DFT results

low-density amorphous InGaZnO4 (5.53 g/cm³), In atom (neighbours O at 2.09, 2.10, 2.10, 2.12 and 2.15 Å; nearest metal Zn at 3.19 Å; 2.67 Å from the defect) at interstitial H (charge +1; as a hydroxyl; nearest metals Ga at 2.5 Å, In at 2.7 Å, In at 2.7 Å, In at 2.8 Å and Zn at 3.1 Å)
functional: HSE06 ΔSCF on r2SCAN geometries
remark: not checked against measurements; a learned potential made the glass; without the cell's charged background, about 0.2 eV higher per unit of positive charge
E_B(In 3d) − ⟨E_B(In 3d, defect-free film)⟩: 0.14 eV